First-principles data

β-Si3N4(0001) with 6.0 Si-H and 6.0 NH per nm², surface N atom (bonded to 3 Si; level with the surface's top heavy atom; one of 3 alike) / r2SCAN ΔSCF on r2SCAN+rVV10 geometries (remark: its lab check passed, but had no case like this) / E_B(N 1s) (E_vac = 0, calibrated to one experimental line) 401.46 eV / XPS chemical shift of N 1s from the substrate component -0.03 eV / initial-state component of the N 1s binding energy shift with respect to the substrate line -0.10 eV / final-state component of the N 1s CLS (referenced to the substrate line) 0.07 eV
silanol-terminated SiO₂ (α-cristobalite, (101) face) with 4.9 single ≡Si–OH sites per nm², N atom (in C6H19HfInN3O2; bonded to 2 C and Hf; one of 2 alike) of the adsorbed product of the step In-O-H* + Hf(NMe2)4 → In-O-Hf(NMe2)3* + HNMe2 (earlier: InMe3 binds at O-H and loses Me as CH4, then H2O replaces the grafted group's Me with OH, releasing CH4 (twice)), adsorption density 0.61 nm⁻² / r2SCAN ΔSCF on r2SCAN+rVV10 geometries (remark: its lab check passed, but had no case like this; the product may have lower forms) / binding energy E_b of the nitrogen 1s level with respect to the vacuum level of the surface without adsorbates (calibrated to one measured line) 403.70 eV
(0001) surface of ruthenium with every fcc hollow occupied by one hydrogen atom, N atom (in C2H7N, which has no bond to the surface; bonded to H and 2 C) of reacted Sn(NMe2)4 (split into C6H18N3Sn (on Ru) and C2H7N (with H from the slab, with no bond to the surface)), adsorption density 0.99 nm⁻² / PBEsol ΔSCF on r2SCAN+rVV10 geometries (remark: its lab check passed, but had no case like this; other products may be lower; a charge-transfer final state, so the main line may lie higher) / Fermi-referenced N 1s XPS binding energy calibrated to a single measured peak 398.81 eV
clean m-ZrO₂(-111), N atom (in C2H6N; bonded to 2 C, and to Zr of the surface) of the adsorbed product of the step Hf(NMe2)4 → Hf(NMe2)3* + NMe2*, adsorption density 0.75 nm⁻² / PBEsol ΔSCF on r2SCAN+rVV10 geometries (remark: its lab check passed, but had no case like this; the product may have lower forms) / binding energy E_b of the nitrogen 1s level with respect to the vacuum level of the surface without adsorbates (calibrated to one measured line) 402.19 eV
pristine RuAl(110), N atom (in C6H18N3Si; bonded to 2 C and Si, and to Ru of the surface) of reacted SiH(NMe2)3 (split into C6H18N3Si (on Ru) and H (on Ru)), adsorption density 1.00 nm⁻² / r2SCAN ΔSCF on r2SCAN+rVV10 geometries (remark: its lab check passed, but had no case like this; other products may be lower) / Fermi-referenced N 1s XPS binding energy calibrated to a single measured peak 398.74 eV
(2×1)-reconstructed Si(100) surface with each dimer atom capped by one H, N atom (in C3CoNO4; bonded to O and Co, and to Si of the surface) of reacted Co(CO)3(NO) (inserted into a surface Si-Si bond), adsorption density 0.85 nm⁻² / r2SCAN ΔSCF on r2SCAN+rVV10 geometries (remark: its lab check passed, but had no case like this; other products may be lower; less sure, as electrons probably drifted into a level that the hole pulls down) / binding energy E_b of the nitrogen 1s level with respect to the vacuum level of the surface without adsorbates (calibrated to one measured line) 403.32 eV
Mo(110) slab with a p(2×1) array of O adatoms in threefold-coordinated hollows (½ monolayer), N atom (in C8H24N4Ta; bonded to 2 C and Ta; one of 3 alike) of reacted Ta(NMe2)5 (split into C8H24N4Ta (on Mo and O) and C2H6N (on Mo)), adsorption density 0.89 nm⁻² / PBEsol ΔSCF on r2SCAN+rVV10 geometries (remark: its lab check passed, but had no case like this; other products may be lower; the hole is probably overscreened in this small cell) / Fermi-referenced N 1s XPS binding energy calibrated to a single measured peak 398.58 eV
bare α-Al2O3(0001), N atom (in C6H18N3Zr; bonded to 2 C and Zr, and to Al of the surface; one of 2 alike) of reacted ZrCp(NMe2)3 (split into C6H18N3Zr (on Al and O) and C5H5 (on Al)), coverage 0.73 per nm² / PBEsol ΔSCF on r2SCAN+rVV10 geometries (remark: its lab check passed, but had no case like this; other products may be lower) / binding energy E_b of the nitrogen 1s level with respect to the vacuum level of the surface without adsorbates (calibrated to one measured line) 403.90 eV
clean Ir(111), N atom (bonded to 2 C and Hf, and to Ir of the surface; one of 2 alike) of intact adsorbed Hf(NMe2)4, adsorption density 0.98 nm⁻² / RPBE ΔSCF on r2SCAN+rVV10 geometries (remark: its lab check passed, but had no case like this) / Fermi-referenced N 1s XPS binding energy calibrated to a single measured peak 398.04 eV
pristine TiN(100), surface N atom (bonded to 5 Ti, and to Mo of the adsorbate; level with the adsorbate-free surface's top heavy atom) beside the adsorbed product of the step MoO2Cl2 → MoO2Cl* + Cl*, adsorption density 0.86 nm⁻² / RPBE ΔSCF on r2SCAN+rVV10 geometries (remark: its lab check passed, but had no case like this; the product may have lower forms) / Fermi-referenced N 1s XPS binding energy calibrated to a single measured peak 397.49 eV / XPS chemical shift of N 1s from the substrate component 0.27 eV
clean m-HfO₂(-111), N atom (in C3H8N; bonded to 2 C, and to Hf of the surface) of the adsorbed product of the step Hf(NEtMe)4 → Hf(NEtMe)3* + NEtMe*, adsorption density 0.76 nm⁻² / PBEsol ΔSCF on r2SCAN+rVV10 geometries (remark: its lab check passed, but had no case like this; the product may have lower forms) / binding energy E_b of the nitrogen 1s level with respect to the vacuum level of the surface without adsorbates (calibrated to one measured line) 402.17 eV
gaseous benzotriazole, N atom (bonded to N and C), gas phase, single molecule / PBEsol ΔSCF on r2SCAN+rVV10 geometries / E_B(N 1s) (E_vac = 0, calibrated to one experimental line) 405.26 eV / N 1s binding energy shift relative to N bonded to 3 H in gas-phase NH₃ -0.26 eV
amorphous HfO2 on amorphous InGaZn4O7, added N atom (bonded to 1 H at 1.02 Å, 1 Ga at 1.91 Å, 1 Zn at 2.02 Å and 1 Hf at 2.16 Å; 0.7 Å into the amorphous InGaZn4O7 from the interface) at an O vacancy with added NH (charge 0; 1.2 Å into the amorphous InGaZn4O7 from the interface) in a stack / r2SCAN ΔSCF on HSE06 geometries (remark: atoms' shifts narrowly missed their lab check; one small model of the interface) / XPS binding energy of N 1s from the valence-band edge of amorphous InGaZn₄O₇, with single-line calibration to experiment 395.54 eV
bare GaN(10-10), surface N atom (bonded to H and 3 Ga; level with the adsorbate-free surface's top heavy atom) beside reacted HBr (split into Br (on Ga) and H (on N)), coverage 1.01 per nm² / PBEsol ΔSCF on r2SCAN+rVV10 geometries (remark: its lab check passed, but had no case like this; other products may be lower) / binding energy E_b of the nitrogen 1s level with respect to the vacuum level of the surface without adsorbates (calibrated to one measured line) 402.84 eV / XPS chemical shift of N 1s from the substrate component 0.76 eV
clean Si-Co-Si trilayer-terminated CoSi₂(111), N atom (bonded to 2 C and Sn) of intact adsorbed Sn(NMe2)4, adsorption density 0.91 nm⁻² / PBEsol ΔSCF on r2SCAN+rVV10 geometries (remark: its lab check passed, but had no case like this; partly dissociated, with a bond stretched by over 18%; at best metastable, as a reacted form is lower; the hole is probably overscreened in this small cell; a charge-transfer final state, so the main line may lie higher) / Fermi-referenced N 1s XPS binding energy calibrated to a single measured peak 398.32 eV
bare a-InGaZnO₄ surface, N atom (bonded to 2 C and Si, and to Ga of the surface; one of 2 alike) of intact adsorbed SiH(NMe2)3, adsorption density 0.86 nm⁻² / PBEsol ΔSCF on r2SCAN+rVV10 geometries (remark: its lab check passed, but had no case like this; one small patch, and a learned potential made the glass; at best metastable, as a reacted form is lower; a bond of the surface opens) / binding energy E_b of the nitrogen 1s level with respect to the vacuum level of the surface without adsorbates (calibrated to one measured line) 405.10 eV
clean W(110), N atom (bonded to 4 W of the surface) of reacted NO (split into N (on W) and O (on W)), adsorption density 0.88 nm⁻² / r2SCAN ΔSCF on r2SCAN+rVV10 geometries (remark: its lab check passed, but had no case like this; other products may be lower) / Fermi-referenced N 1s XPS binding energy calibrated to a single measured peak 396.65 eV
pristine NiAl(110), N atom (bonded to 2 C and Si, and to Al of the surface) of intact adsorbed SiH2(NMe2)2, adsorption density 1.08 nm⁻² / PBEsol ΔSCF on r2SCAN+rVV10 geometries (remark: its lab check passed, but had no case like this) / Fermi-referenced N 1s XPS binding energy calibrated to a single measured peak 399.45 eV